DFT-HSE06 predicts that the columbite-type MgNb₂O₆(100) surface (terminated by a half layer of Mg over O, from the bulk band edges) has an EA of 1.1 eV.
DFT-HSE06 gives the trigonal SrSbAsO₆(101̄0) surface (P312) (terminated by 2 O over As, from the bulk band edges) a VBM depth below vacuum of 9.8 eV.
DFT-r2SCAN predicts that the monoclinic BaCrN₃(101̄) surface (P2₁/m) (terminated by N over Ba) has a workfunction of 3.4 eV.
DFT-HSE06 gives substitutional Al on the Zn site in ZrCuSiAs-type LaZnAsO a (+/0) charge transition level above the VBM of 1.31 eV and a (+/0) charge transition level below the CBM of 0.00 eV.